* RbCl2 (I4/mmm), -1.5% biaxial strain in the (110) plane: HISS electron band mass 1.36 m0
* Si2H8N2 (P21/c): HSE06+D3 (remark: doubtful) directionally averaged hole effective mass (harmonic mean) 4.464 m0
* tetragonal CoTeO (No. 129): PBEsol N(E) within ~0.4 eV of E_F 0.700 states/eV per atom, highest phonon frequency at q = 0 for the cell used in the calculation 619.0 1/cm
* tetragonal V6WFe (No. 123): LDA N(E) within ~0.2 eV of E_F 0.992 states/eV per atom